DFT results

formula  space group  theory  ⟨d⟩ from the Cd site to its 12 NNs [Å]
CdCoMg2Zn2  C2/m  r2SCAN  2.842
Ag4CdCu  C2/m  r2SCAN  2.877
Cd3CoNi2Pt6  C2/m  PBEsol  2.757